First-principles data

## zinc blende AlN with La on 16.7% of the cation sites, stress-free, one quasi-random Al40La8N48 cell
r2SCAN results
remark: not checked against measurements
a lattice parameter: 4.563 Å